DFT results

When tetragonal Cd2InAsO2 [I4/mmm] is calculated with DFT-PBEsol, the volume is 17.6 Å³/atom.